Simulation summary

Crystal	Symmetry	Theory	Result
Ag2Mg3La	P6/mmm, hexagonal	r²SCAN	imaginary dielectric function ε_2 (interband only) at 3 eV 4.6; imaginary dielectric function ε_2 (interband only) at 5 eV 4.3
RbMn(PO4)2	P-1	r2SCAN+U	hole effective mass along a direction 10° from [01−1] 1.8 m_0; hole effective mass along a direction 20° from [111] 4.8 m_0; hole effective mass along a direction 22° from [1−10] 7.4 m_0
Au9Pd2La3	Immm, orthorhombic	r²SCAN	real relative permittivity (n² − k²) at 633 nm -1.3; ε_2 at 633 nm 14
Ba2PtSnO6	R-3m	r²SCAN	Sn-site V_zz -0.24 ×10²¹ V/m²; EFG asymmetry parameter η at the Sn site 0.00
MnSrO4	P21/c, monoclinic	r2SCAN+U	mean Bader basin volume V_Bader of Sr 16.4 Å3; mean Bader basin volume V_Bader of Mn 7.3 Å3; mean Bader basin volume V_Bader of O 15.4 Å3
BaMg2N2	I4/mmm	r2SCAN with spin–orbit coupling	VB spin splitting 0.00 meV; spin-splitting coefficient α_VB 0.00 eV Å; CB spin splitting 0.00 meV; conduction-band spin-splitting coefficient α 0.00 eV Å
ordered Hf0.75Zr0.25	P63/mmc, hexagonal	r²SCAN	Zr NQCC (absolute value) 19.6 MHz; max. NQR freq. (Zr) 5.89 MHz
KAsF6	R-3	r²SCAN	energy offset between the first and second valence bands 0.06 eV
Ti2HfGe	Cmcm, orthorhombic	r²SCAN	closest Ti–Ti contact distance 2.70 Å; shortest Ti–Ge distance 2.74 Å; shortest Hf–Ge distance 2.77 Å
RbKMnF6	F-43m	r2SCAN+U	bulk elastic modulus 22 GPa
SbH4PO4F6	C2/c, monoclinic	r2SCAN+rVV10	mean atomic volume 11 Å³ per atom
VCsOF4	Pnma, orthorhombic	r²SCAN	V NQCC (absolute value) 0.824 MHz; max. NQR freq. (V) 0.175 MHz; O-site V_zz -0.98 ×10²¹ V/m²; EFG asymmetry parameter η at the O site 0.04; O NQCC (absolute value) 0.608 MHz; max. NQR freq. (O) 0.182 MHz
Pd3Au2Sb2	C2/m	r²SCAN	width of the energy range where the principal components of Re ε differ in sign 0.00 eV; average interband contribution to Im(ε) in the 800–2500 nm range 33
Ga4Rh2RuY	R-3m, rhombohedral	r²SCAN	mean atomic volume 16 Å³ per atom
GaNi2YSr2O7	Ima2, orthorhombic	HSE06	maximum absolute site-projected moment within Ni spheres 1.63 μ_B
CrSbSe4O12	P21/c, monoclinic	r2SCAN+U	average net Bader charge per Cr atom 1.95 e; average net Bader charge per Sb atom 3.12 e; average net Bader charge per Se atom 2.12 e; average net Bader charge per O atom -1.13 e